Computed values

orthorhombic B2C2Ca [No. 55] / a learned potential, on a structure that the potential relaxed and DFT didn't / V_MLIP (MLIP-relaxed geometry, not DFT-relaxed): 10.82 Å3/atom / formation energy from a machine-learning potential on its own relaxed structure without DFT relaxation: -0.330 eV atom⁻¹ / MLIP energy above competing phases (MLIP-relaxed structure, no DFT relaxation): 85 meV atom⁻¹
tetragonal Al2F2O5Sr3 [No. 139] / HSE / net magnetic moment μ: 0.00 μB per atom
Ni5SiO7 [R3m] / r2SCAN+U / calculated minimum direct band gap: 3.08 eV
cubic cesium mercury telluride (Cs2HgTe) [No. 225] / G₀W₀@r2SCAN (with r2SCAN's spin-orbit coupling added) / calculated direct QP gap (G₀W₀+SOC): 2.94 eV / calculated difference between the direct and fundamental band gaps (G0W0+SOC): 0.17 eV